Simulation summary

Within r2SCAN shifted to the HSE06 gap, Na2LaInF8 in Pmmm is found to have a long-wavelength limit of the optical refractive index n<sub>∞</sub> of 1.49, an electronic dielectric constant of 2.22, an index of refraction at 589 nm of 1.50, an optical anisotropy Δn in the long-wavelength limit of 0.017, a birefringence at a wavelength of 589 nm of 0.018 and a reciprocal dispersive power of 79.
Within r2SCAN shifted to the HSE06 gap, Cs<sub>8</sub>O<sub>19</sub>Ta<sub>6</sub> in I4/m is found to have a long-wavelength limit of the optical refractive index n<sub>∞</sub> of 1.80, an electronic dielectric constant of 3.23, an index of refraction at 589 nm of 1.83, an optical anisotropy Δn in the long-wavelength limit of 0.000, a birefringence at a wavelength of 589 nm of 0.000 and a reciprocal dispersive power of 38.